| Compound | Symmetry | System | Theory | ΔE_ads(N2) at the HSE06-D4 level [eV] |
|---|---|---|---|---|
| (100) NaBiCl4 surface | P2/c, no. 13 | slab: large | the study of adsorption in HSE06+D4 (starting from r2SCAN's structures) | -0.07 |